Computed values

[r²SCAN] RhTi3S6 in R-3, No. 148: stiffness matrix element C11 = 171 GPa, stiffness matrix element C12 = 44.0 GPa, stiffness matrix element C13 = 50.1 GPa, stiffness matrix element C33 = 155 GPa, stiffness matrix element C44 = 58.3 GPa, stiffness matrix element C14 = -1.1 GPa
[r2SCAN shifted to the HSE06 gap] Sr10MgRu4O20 in I4/m, No. 87: long-wavelength index of refraction = 2.73, high-frequency dielectric constant = 7.45, refractive index n (λ = 589 nm) = 1.84, Δn (long-wavelength limit) = 0.705, birefringence value (Δn) at λ = 589 nm = 0.477, direct absorption onset at α = 1 μm⁻¹ = 1.16 eV
[r2SCAN+U] CrHPO3·2H2O in P2_12_12_1, No. 19: largest sphere-integrated spin magnetisation = 3.11 μ_B, avg. spin splitting (VBM − 1 eV to VBM) = 0.001 eV, average spin splitting in the lowest 1 eV of unoccupied states = 0.006 eV, stabilization energy of the best altermagnetic state over the best competing magnetic state = 0.2 meV per magnetic atom
[r²SCAN] MgFe6Sn6 in P6/mmm, No. 191: real part of the dielectric constant at a wavelength of 633 nm = 6.1, imaginary permittivity ε″ at 633 nm = 23
[r2SCAN+rVV10] AuSe4S2Br2 in P-1, No. 2: energy separation to the next valence band of the same spin = 0.47 eV
[r2SCAN shifted to the HSE06 gap] BaCa4Co2N4 in P4/ncc: long-wavelength index of refraction = 2.55, high-frequency dielectric constant = 6.53, refractive index n (λ = 589 nm) = 2.92, Δn (long-wavelength limit) = 0.006, birefringence value (Δn) at λ = 589 nm = 0.034, direct absorption onset at α = 1 μm⁻¹ = 1.77 eV
[r²SCAN] HfRhZn in Cmcm, No. 63: modulus of elasticity in shear = 69.0 GPa, E-modulus = 182 GPa, Poisson's ratio = 0.32, density ρ = 11.7 g/cm³, incompressibility K = 166 GPa, universal anisotropic index = 0.22
[r2SCAN+rVV10] RbCuTeBr6 in C2, No. 5: heat of formation = -0.71 eV per atom
[r²SCAN] Sc2ZnAl in Fm-3m, No. 225: imaginary part of the interband dielectric function at 3 eV = 12, imaginary part of the interband dielectric function at 5 eV = 7.2
[r²SCAN] Mg2Rh3Al5 in C2/c, No. 15: imaginary part of the interband dielectric function at 3 eV = 13, imaginary part of the interband dielectric function at 5 eV = 8.3
[r2SCAN+rVV10 shifted to the HSE06 gap] K3TaPo4 in I-43m, No. 217: direct optical absorption coefficient α at λ = 589 nm = 11 per μm, limiting efficiency of a 0.5-micrometre-thick solar cell based on the direct absorption spectrum = 31.1 %
[r²SCAN] La4IrAl in F-43m, No. 216: average Bader volume of La = 28.5 Å3, average Bader volume of Ir = 31.8 Å3, average Bader volume of Al = 31.2 Å3